Computed values

| Formula | Space group | Theory | Result |
|---|---|---|---|
| orthorhombic Sr2MoO4 | #61 | r2SCAN+U | electron density of states mass 3.4 m_e; effective density of conduction states at 300 K 1.6e+20 per cm³; distance to the next conduction band of its spin 0.10 eV; hole mass 1.7 m_e; hole density of states mass 3.9 m_e; effective density of valence states at 300 K 2e+20 per cm³ |
| LiTlZn2O4 | I-42m | r²SCAN | electron density of states mass 0.21 m_e; effective density of conduction states at 300 K 2.4e+18 per cm³; distance to the next conduction band 4.90 eV; hole mass 1.7 m_e; hole density of states mass 3.4 m_e; effective density of valence states at 300 K 1.5e+20 per cm³ |
| rhombohedral Li8PdO6 | #148 | r²SCAN | electron density of states mass 8.3 m_e; effective density of conduction states at 300 K 6.1e+20 per cm³; distance to the next conduction band 0.17 eV; hole mass 3.4 m_e; hole density of states mass 8.2 m_e; effective density of valence states at 300 K 5.9e+20 per cm³ |
| trigonal RaGaAtO6 | #149 | r²SCAN | electron density of states mass 0.59 m_e; effective density of conduction states at 300 K 1.1e+19 per cm³; distance to the next conduction band 4.55 eV; hole mass 3.2 m_e; hole density of states mass 9.0 m_e; effective density of valence states at 300 K 6.8e+20 per cm³ |
| triclinic C28H18N6O10Zn2 | #2 | r2SCAN+rVV10 | electron density of states mass 5.3 m_e; effective density of conduction states at 300 K 3e+20 per cm³; distance to the next conduction band 1.05 eV; hole mass 8.0 m_e; hole density of states mass 7.0 m_e; effective density of valence states at 300 K 4.6e+20 per cm³ |
| orthorhombic MoO2Cl2·H2O | #31 | r2SCAN+rVV10 | electron density of states mass 12 m_e; effective density of conduction states at 300 K 1e+21 per cm³; distance to the next conduction band 0.00 eV; hole mass 4.1 m_e; hole density of states mass 8.0 m_e; effective density of valence states at 300 K 5.7e+20 per cm³ |
| monoclinic Ba2CeUO6 | #12 | r2SCAN+U | electron density of states mass 2.2 m_e; effective density of conduction states at 300 K 8e+19 per cm³; distance to the next conduction band of its spin 0.06 eV; distance to the conduction bottom of the other spin 0.13 eV; hole density of states mass 33 m_e; effective density of valence states at 300 K 4.8e+21 per cm³ |
| monoclinic LaAgSe2 | #9 | r2SCAN+rVV10 | electron density of states mass 0.43 m_e; effective density of conduction states at 300 K 7e+18 per cm³; distance to the next conduction band 0.05 eV; hole mass 0.69 m_e; hole density of states mass 0.77 m_e; effective density of valence states at 300 K 1.7e+19 per cm³ |
| triclinic Rb2MoAs2O9 | #2 | r²SCAN | electron density of states mass 8.6 m_e; effective density of conduction states at 300 K 6.3e+20 per cm³; distance to the next conduction band 0.03 eV; hole mass 22 m_e; hole density of states mass 11 m_e; effective density of valence states at 300 K 9.6e+20 per cm³ |
| tetragonal LiYAsH | #129 | r²SCAN | electron density of states mass 0.63 m_e; effective density of conduction states at 300 K 1.3e+19 per cm³; distance to the next conduction band 1.31 eV; hole mass 1.1 m_e; hole density of states mass 2.9 m_e; effective density of valence states at 300 K 1.2e+20 per cm³ |
| alpha-Na2CuP2O7 | - | r²SCAN | electron density of states mass 8.2 m_e; effective density of conduction states at 300 K 5.9e+20 per cm³; distance to the next conduction band of its spin 0.00 eV; distance to the conduction bottom of the other spin 3.09 eV; hole mass 43 m_e; hole density of states mass 15 m_e |
| C12H12Cl2N2O4S | P-1 | r2SCAN+rVV10 | electron density of states mass 6.1 m_e; effective density of conduction states at 300 K 3.7e+20 per cm³; distance to the next conduction band 0.01 eV; hole mass 4.3 m_e; hole density of states mass 5.4 m_e; effective density of valence states at 300 K 3.1e+20 per cm³ |
| monoclinic Na2C6O6S2Cl4·2H2O | #14 | r2SCAN+rVV10 | electron density of states mass 8.9 m_e; effective density of conduction states at 300 K 6.7e+20 per cm³; distance to the next conduction band 0.00 eV; hole mass 1.8 m_e; hole density of states mass 2.7 m_e; effective density of valence states at 300 K 1.1e+20 per cm³ |
| tetragonal KPuTe4 | #125 | r2SCAN+rVV10 | electron density of states mass 5.8 m_e; effective density of conduction states at 300 K 3.5e+20 per cm³; distance to the next conduction band of its spin 0.00 eV; hole mass 4.1 m_e; hole density of states mass 5.2 m_e; effective density of valence states at 300 K 3e+20 per cm³ |
| C10H10N12NiO2 | P21/c | r2SCAN+rVV10 | electron density of states mass 2.6 m_e; effective density of conduction states at 300 K 1.1e+20 per cm³; distance to the next conduction band of its spin 0.00 eV; distance to the conduction bottom of the other spin 0.03 eV; hole mass 10 m_e; hole density of states mass 7.7 m_e |
| Sr3SbP | Pnma | r2SCAN+rVV10 | electron density of states mass 0.26 m_e; effective density of conduction states at 300 K 3.3e+18 per cm³; distance to the next conduction band 0.15 eV; hole mass 1.3 m_e; hole density of states mass 1.3 m_e; effective density of valence states at 300 K 3.7e+19 per cm³ |
| Cs3(NH3)4F3 | I-43d | r²SCAN | electron density of states mass 0.44 m_e; effective density of conduction states at 300 K 7.4e+18 per cm³; distance to the next conduction band 1.53 eV; hole mass 8.3 m_e; hole density of states mass 11 m_e; effective density of valence states at 300 K 9.2e+20 per cm³ |
| rhombohedral Rb4Ce3ScS8 | #166 | r2SCAN+rVV10 | electron density of states mass 0.80 m_e; effective density of conduction states at 300 K 1.8e+19 per cm³; distance to the next conduction band of its spin 0.10 eV; hole density of states mass 24 m_e; effective density of valence states at 300 K 2.9e+21 per cm³; distance to the next valence band of its spin 0.02 eV |
| SrAgScSe3 | P21/m | r²SCAN | electron density of states mass 0.73 m_e; effective density of conduction states at 300 K 1.6e+19 per cm³; distance to the next conduction band 0.28 eV; hole mass 0.65 m_e; hole density of states mass 0.96 m_e; effective density of valence states at 300 K 2.4e+19 per cm³ |
| monoclinic (NH4)3(HSO4)(SO4) | #5 | r2SCAN+rVV10 | electron density of states mass 0.53 m_e; effective density of conduction states at 300 K 9.8e+18 per cm³; distance to the next conduction band 1.34 eV; hole density of states mass 21 m_e; effective density of valence states at 300 K 2.4e+21 per cm³; distance to the next valence band 0.01 eV |
| tetragonal Tm10S19 | #86 | r²SCAN | electron density of states mass 0.40 m_e; effective density of conduction states at 300 K 6.4e+18 per cm³; distance to the next conduction band 0.33 eV; hole mass 1.3 m_e; hole density of states mass 4.4 m_e; effective density of valence states at 300 K 2.3e+20 per cm³ |
| Sc3BSe6 | Cmc21 | r²SCAN | electron density of states mass 1.8 m_e; effective density of conduction states at 300 K 6.2e+19 per cm³; distance to the next conduction band 0.00 eV; hole mass 0.60 m_e; hole density of states mass 1.8 m_e; effective density of valence states at 300 K 6.1e+19 per cm³ |
| trigonal RbNiCrF6 | #149 | r2SCAN+U | electron density of states mass 12 m_e; effective density of conduction states at 300 K 1.1e+21 per cm³; distance to the next conduction band of its spin 0.01 eV; distance to the conduction bottom of the other spin 0.90 eV; hole mass 32 m_e; hole density of states mass 17 m_e |
| cubic LiGdPtSn | #216 | r²SCAN | electron density of states mass 4.7 m_e; effective density of conduction states at 300 K 2.5e+20 per cm³; distance to the next conduction band of its spin 0.54 eV; hole mass 0.28 m_e; hole density of states mass 1.4 m_e; effective density of valence states at 300 K 4.2e+19 per cm³ |